Formula, Space group, Case, Functional, Result
La2AgCu, Pmn21, "(100) surface, 4.7 Å film", r²SCAN, work function 2.94 eV
ordered Mg0.4Cd0.2Zn0.4Se, R3m, -, r2SCAN+D3(BJ)-ATM, electron effective mass 0.15 m_e
Mg2Ag3In, Cmmm, "Ga_In, 16.7% Ga-doped", HSEsol, density of states within about 0.4 eV of the Fermi level 0.200 states/eV per atom
Sc5SbBi4, Immm, "neutral Vac_Bi (site 2 of 2), 30-site supercell, all Δμ = 0 relative to the elemental phases", MACE-MPA-0 (machine-learned potential), formation energy 2.45 eV